Computed values

When Cu3AsO4 (P-43m) is calculated with r²SCAN, the shortest As–O bond length is 1.72 Å and the shortest Cu–O bond length is 2.08 Å.
When Ti4AcCa3O12 (Pm) is calculated with r²SCAN+U, the shortest Ti–O bond length is 1.93 Å, the shortest Ca–O bond length is 2.38 Å and the shortest Ac–O bond length is 2.51 Å.
When Fe3ScB4 (Cmcm) is calculated with r²SCAN, the distance between nearest boron atoms is 1.91 Å, the shortest Fe–B bond length is 2.05 Å and the shortest Sc–B bond length is 2.47 Å.
We ran r²SCAN on MgZrNi2Bi2 (I-42d) and found that its shortest Zr–Ni bond length is 2.64 Å, its shortest Ni–Bi bond length is 2.68 Å and its shortest Mg–Ni bond length is 2.75 Å.
When Cu4LaSb3 (P4/mmm) is calculated with r²SCAN, the shortest Cu–Sb bond length is 2.59 Å and the shortest La–Cu bond length is 3.49 Å.
When Ti5Cu2S10 (P-1) is calculated with r²SCAN, the shortest Cu–S bond length is 2.40 Å and the shortest Ti–S bond length is 2.42 Å.
When Ti2Sc2CSb2 (I4/mmm) is calculated with r²SCAN, the shortest Ti–C bond length is 2.11 Å, the shortest Sc–C bond length is 2.30 Å and the shortest Ti–Sb bond length is 2.96 Å.
We ran r²SCAN on Ir3CoTi4 (I4/mmm) and found that its shortest Ti–Ir bond length is 2.61 Å and its shortest Ti–Co bond length is 2.65 Å.